We ran DFT-r2SCAN on Au on B's site in BN (F-43m) (remark: the spin is unsure) and found that its local moment on the Au atom (charge +1, in its PAW sphere) is 0.83 μB, its local moment on the Au atom (charge 0, in its PAW sphere) is 0.61 μB and its local moment on the Au atom (charge -1, in its PAW sphere) is 0.33 μB.